Computed values

Sr6In2ON in Fm-3m, cubic by r²SCAN+rVV10 => bulk modulus 43 GPa
AgPdF6 in Cc by r2SCAN => bulk modulus 44 GPa
C10H4O9Sr2 in C2/c, monoclinic by r²SCAN+rVV10 => bulk modulus 58 GPa
Co4Al3Si in P4/mmm by r2SCAN => bulk modulus 202 GPa
Sc2CoCuGa4 in Amm2 by r2SCAN => bulk modulus 115 GPa
CaMn6Ge6 in P6/mmm by r2SCAN => bulk modulus 123 GPa
BaAuZn2Ga in I4mm, tetragonal by r2SCAN => bulk modulus 60 GPa
NiPd3Zn12 in P4/mmm, tetragonal by r2SCAN => bulk modulus 132 GPa